zinc cluster (n = 2) on a monolayer MoS$_2$ support (lowest flat-lying form) was studied in r2SCAN+rVV10, where its minimum Zn–Zn distance within the cluster equals 2.69 angstrom, its closest contact with a surface S atom equals 3.00 angstrom, its total Bader charge of the cluster equals 0.28 e, its m$_s$ of the cluster (Hirshfeld, net) equals 0.0 μ_B and its cluster adhesion energy referenced to the unrelaxed gas-phase cluster in its supported shape (positive means bound) equals 0.58 eV.